Computed values

At the PBEsol level, Ba4CaAg in P4/mmm shows a second-order elastic constant C<sub>33</sub> of 18.66 GPa, a second-order elastic constant C<sub>44</sub> of 9.74 GPa, a VRH Poisson's ratio of 0.270, a longitudinal acoustic velocity (polycrystalline average) of 2.376 km/s, a v<sub>t</sub> (polycrystal) of 1.334 km/s and a θ<sub>D</sub>^el of 123.1 K.

According to HSE06, PtPdAgGa in P4mm has a second-order elastic constant C<sub>33</sub> of 186.2 GPa, a second-order elastic constant C<sub>44</sub> of 65.00 GPa and a VRH Poisson's ratio of 0.343.

At the PBEsol level, Sr3HfAl2O9 in P-3m1 shows a second-order elastic constant C<sub>33</sub> of 269.5 GPa, a second-order elastic constant C<sub>44</sub> of 92.75 GPa and a VRH Poisson's ratio of 0.265.

At the PBEsol level, Sc<sub>3</sub>GaO in P6<sub>3</sub>/mmc shows a second-order elastic constant C<sub>33</sub> of 201.4 GPa, a second-order elastic constant C<sub>44</sub> of 53.25 GPa, a VRH Poisson's ratio of 0.226, a longitudinal acoustic velocity (polycrystalline average) of 6.378 km/s, a v<sub>t</sub> (polycrystal) of 3.793 km/s and a θ<sub>D</sub>^el of 494.6 K.

According to PBEsol, SnGeSeTe in R3m has a second-order elastic constant C<sub>33</sub> of 54.33 GPa, a second-order elastic constant C<sub>44</sub> of 39.36 GPa, a VRH Poisson's ratio of 0.226, a longitudinal acoustic velocity (polycrystalline average) of 3.642 km/s, a v<sub>t</sub> (polycrystal) of 2.166 km/s and a θ<sub>D</sub>^el of 239.9 K.

At the PBEsol level, Sc<sub>3</sub>PdAl<sub>3</sub>Si<sub>2</sub> in P-62m shows a second-order elastic constant C<sub>33</sub> of 200.9 GPa, a second-order elastic constant C<sub>44</sub> of 99.71 GPa, a VRH Poisson's ratio of 0.231, a longitudinal acoustic velocity (polycrystalline average) of 7.188 km/s, a v<sub>t</sub> (polycrystal) of 4.250 km/s and a θ<sub>D</sub>^el of 547.5 K.

According to HSE06, Ti<sub>4</sub>MoC<sub>5</sub> in R-3m has a second-order elastic constant C<sub>33</sub> of 575.0 GPa, a second-order elastic constant C<sub>44</sub> of 216.5 GPa and a VRH Poisson's ratio of 0.206.

According to r²SCAN, Ag<sub>2</sub>HgBr<sub>4</sub> in I-4 has a second-order elastic constant C<sub>33</sub> of 14.41 GPa, a second-order elastic constant C<sub>44</sub> of 4.37 GPa, a VRH Poisson's ratio of 0.394, a longitudinal acoustic velocity (polycrystalline average) of 1.806 km/s, a v<sub>t</sub> (polycrystal) of 0.754 km/s and a θ<sub>D</sub>^el of 80.24 K.

According to PBEsol, CdZnSiGeAs<sub>4</sub> in I-4 has a second-order elastic constant C<sub>33</sub> of 94.51 GPa, a second-order elastic constant C<sub>44</sub> of 46.69 GPa, a frequency of the highest optical mode at Γ in the computed cell of 371.0 1/cm, an alloy formation enthalpy from the I-4 parent compounds CdZnSi<sub>2</sub>As<sub>4</sub> and CdZnGe<sub>2</sub>As<sub>4</sub> of 1.804 meV per atom, a VRH Poisson's ratio of 0.277 and a longitudinal acoustic velocity (polycrystalline average) of 4.691 km/s.

According to PBEsol, Y<sub>4</sub>RuCu<sub>3</sub> in P4/mmm has a second-order elastic constant C<sub>33</sub> of 127.6 GPa, a second-order elastic constant C<sub>44</sub> of 40.63 GPa, a VRH Poisson's ratio of 0.302, a longitudinal acoustic velocity (polycrystalline average) of 4.522 km/s, a v<sub>t</sub> (polycrystal) of 2.410 km/s and a θ<sub>D</sub>^el of 296.3 K.

According to PBEsol, Cu<sub>2</sub>ZnBr<sub>4</sub> in P-42m has a second-order elastic constant C<sub>33</sub> of 37.04 GPa, a second-order elastic constant C<sub>44</sub> of 18.64 GPa, a VRH Poisson's ratio of 0.317, a longitudinal acoustic velocity (polycrystalline average) of 2.963 km/s, a v<sub>t</sub> (polycrystal) of 1.534 km/s and a θ<sub>D</sub>^el of 176.1 K.

According to PBEsol, ZrCo4Ge6 in I-42m has a second-order elastic constant C<sub>33</sub> of 275.0 GPa, a second-order elastic constant C<sub>44</sub> of 72.65 GPa, a VRH Poisson's ratio of 0.326, a longitudinal acoustic velocity (polycrystalline average) of 5.469 km/s, a v<sub>t</sub> (polycrystal) of 2.776 km/s and a θ<sub>D</sub>^el of 379.9 K.

At the PBEsol level, Ru2CoCuAl2 in P4/mmm shows a second-order elastic constant C<sub>33</sub> of 297.1 GPa, a second-order elastic constant C<sub>44</sub> of 154.9 GPa, a VRH Poisson's ratio of 0.293, a longitudinal acoustic velocity (polycrystalline average) of 6.475 km/s, a v<sub>t</sub> (polycrystal) of 3.504 km/s and a θ<sub>D</sub>^el of 503.6 K.

At the PBEsol level, Ba<sub>2</sub>Sc<sub>2</sub>Sb<sub>2</sub>P in I4/mmm shows a second-order elastic constant C<sub>33</sub> of 82.50 GPa, a second-order elastic constant C<sub>44</sub> of 13.65 GPa, a VRH Poisson's ratio of 0.253, a longitudinal acoustic velocity (polycrystalline average) of 4.036 km/s, a v<sub>t</sub> (polycrystal) of 2.322 km/s and a θ<sub>D</sub>^el of 246.7 K.

According to PBEsol, CaGeSeO6 in P312 has a second-order elastic constant C<sub>33</sub> of 145.1 GPa, a second-order elastic constant C<sub>44</sub> of 49.14 GPa, a VRH Poisson's ratio of 0.276, a longitudinal acoustic velocity (polycrystalline average) of 6.729 km/s, a v<sub>t</sub> (polycrystal) of 3.746 km/s and a θ<sub>D</sub>^el of 548.4 K.

At the PBEsol level, TiNb2Mo3 in P4/mmm shows a second-order elastic constant C<sub>33</sub> of 323.5 GPa, a second-order elastic constant C<sub>44</sub> of 32.60 GPa, a VRH Poisson's ratio of 0.388, a longitudinal acoustic velocity (polycrystalline average) of 5.591 km/s, a v<sub>t</sub> (polycrystal) of 2.392 km/s and a θ<sub>D</sub>^el of 319.6 K.

According to rVV10, SiSbSe<sub>3</sub> in R-3 has a second-order elastic constant C<sub>33</sub> of 33.53 GPa, a second-order elastic constant C<sub>44</sub> of 10.05 GPa and a VRH Poisson's ratio of 0.292.

At the PBEsol level, CoAuSn<sub>4</sub> in R-3m shows a second-order elastic constant C<sub>33</sub> of 115.0 GPa, a second-order elastic constant C<sub>44</sub> of 29.77 GPa, a VRH Poisson's ratio of 0.370, a longitudinal acoustic velocity (polycrystalline average) of 3.663 km/s, a v<sub>t</sub> (polycrystal) of 1.663 km/s and a θ<sub>D</sub>^el of 199.8 K.

At the PBEsol level, YGaGe in P3m1 shows a second-order elastic constant C<sub>33</sub> of 83.51 GPa, a second-order elastic constant C<sub>44</sub> of 64.16 GPa, a VRH Poisson's ratio of 0.249, a longitudinal acoustic velocity (polycrystalline average) of 4.688 km/s, a v<sub>t</sub> (polycrystal) of 2.709 km/s and a θ<sub>D</sub>^el of 328.4 K.

At the r²SCAN level, TiIr<sub>2</sub>Ga in I4/mmm shows a second-order elastic constant C<sub>33</sub> of 380.6 GPa, a second-order elastic constant C<sub>44</sub> of 119.7 GPa, a VRH Poisson's ratio of 0.299, a longitudinal acoustic velocity (polycrystalline average) of 5.297 km/s, a v<sub>t</sub> (polycrystal) of 2.836 km/s and a θ<sub>D</sub>^el of 388.5 K.

At the PBEsol level, MgAgBi in P4/nmm shows a second-order elastic constant C<sub>33</sub> of 82.06 GPa, a second-order elastic constant C<sub>44</sub> of 4.82 GPa, a VRH Poisson's ratio of 0.413, a longitudinal acoustic velocity (polycrystalline average) of 2.883 km/s, a v<sub>t</sub> (polycrystal) of 1.110 km/s and a θ<sub>D</sub>^el of 131.7 K.

According to HSE06, VIr<sub>3</sub> in P6<sub>3</sub>/mmc has a second-order elastic constant C<sub>33</sub> of 746.7 GPa, a second-order elastic constant C<sub>44</sub> of 174.8 GPa, a VRH Poisson's ratio of 0.257, a longitudinal acoustic velocity (polycrystalline average) of 5.862 km/s, a v<sub>t</sub> (polycrystal) of 3.354 km/s and a θ<sub>D</sub>^el of 465.3 K.

According to BEEF-vdW, CsKMg<sub>2</sub>Sb<sub>2</sub> in P4mm has a second-order elastic constant C<sub>33</sub> of 18.76 GPa, a second-order elastic constant C<sub>44</sub> of 7.19 GPa, a VRH Poisson's ratio of 0.236, a longitudinal acoustic velocity (polycrystalline average) of 2.967 km/s, a v<sub>t</sub> (polycrystal) of 1.744 km/s and a θ<sub>D</sub>^el of 174.0 K.

At the PBEsol level, HgZnS<sub>2</sub> in I-42d shows a second-order elastic constant C<sub>33</sub> of 85.73 GPa, a second-order elastic constant C<sub>44</sub> of 33.97 GPa, a VRH Poisson's ratio of 0.344, a longitudinal acoustic velocity (polycrystalline average) of 4.040 km/s, a v<sub>t</sub> (polycrystal) of 1.968 km/s and a θ<sub>D</sub>^el of 234.6 K.

According to PBEsol, BaSr<sub>2</sub>Ag<sub>6</sub> in P6/mmm has a second-order elastic constant C<sub>33</sub> of 40.30 GPa, a second-order elastic constant C<sub>44</sub> of 20.65 GPa, a VRH Poisson's ratio of 0.312, a longitudinal acoustic velocity (polycrystalline average) of 3.138 km/s, a v<sub>t</sub> (polycrystal) of 1.640 km/s and a θ<sub>D</sub>^el of 183.3 K.

According to PBEsol, ScHf<sub>2</sub>Zr<sub>4</sub> in R-3m has a second-order elastic constant C<sub>33</sub> of 160.1 GPa, a second-order elastic constant C<sub>44</sub> of 30.96 GPa, a VRH Poisson's ratio of 0.317, a longitudinal acoustic velocity (polycrystalline average) of 4.240 km/s, a v<sub>t</sub> (polycrystal) of 2.195 km/s and a θ<sub>D</sub>^el of 259.7 K.

At the PBEsol level, YAu<sub>2</sub>In in P6<sub>3</sub>/mmc shows a second-order elastic constant C<sub>33</sub> of 174.4 GPa, a second-order elastic constant C<sub>44</sub> of 36.67 GPa, a VRH Poisson's ratio of 0.339, a longitudinal acoustic velocity (polycrystalline average) of 3.693 km/s, a v<sub>t</sub> (polycrystal) of 1.822 km/s and a θ<sub>D</sub>^el of 220.2 K.

At the PBEsol level, HfAuZn<sub>4</sub> in P6/mmm shows a second-order elastic constant C<sub>33</sub> of 206.8 GPa, a second-order elastic constant C<sub>44</sub> of 31.73 GPa, a VRH Poisson's ratio of 0.325, a longitudinal acoustic velocity (polycrystalline average) of 4.095 km/s, a v<sub>t</sub> (polycrystal) of 2.084 km/s and a θ<sub>D</sub>^el of 279.2 K.

At the r²SCAN level, Hf<sub>3</sub>TiAs<sub>4</sub> in P3m1 shows a second-order elastic constant C<sub>33</sub> of 221.4 GPa, a second-order elastic constant C<sub>44</sub> of 120.4 GPa, a VRH Poisson's ratio of 0.259, a longitudinal acoustic velocity (polycrystalline average) of 4.915 km/s, a v<sub>t</sub> (polycrystal) of 2.802 km/s and a θ<sub>D</sub>^el of 346.4 K.

According to PBEsol, ZrPtZn in P-62m has a second-order elastic constant C<sub>33</sub> of 165.4 GPa, a second-order elastic constant C<sub>44</sub> of 71.62 GPa, a frequency of the highest optical mode at Γ in the computed cell of 214.3 1/cm, a VRH Poisson's ratio of 0.356, a longitudinal acoustic velocity (polycrystalline average) of 4.488 km/s and a v<sub>t</sub> (polycrystal) of 2.122 km/s.

According to PBEsol, Sc4Au2AgGa in R-3m has a second-order elastic constant C<sub>33</sub> of 180.2 GPa, a second-order elastic constant C<sub>44</sub> of 32.43 GPa, a VRH Poisson's ratio of 0.339, a longitudinal acoustic velocity (polycrystalline average) of 4.310 km/s, a v<sub>t</sub> (polycrystal) of 2.129 km/s and a θ<sub>D</sub>^el of 267.2 K.

At the PBEsol level, Sc<sub>2</sub>Ir<sub>3</sub>Zn in P-3m1 shows a second-order elastic constant C<sub>33</sub> of 324.8 GPa, a second-order elastic constant C<sub>44</sub> of 68.11 GPa, a VRH Poisson's ratio of 0.322, a longitudinal acoustic velocity (polycrystalline average) of 4.733 km/s, a v<sub>t</sub> (polycrystal) of 2.424 km/s and a θ<sub>D</sub>^el of 326.4 K.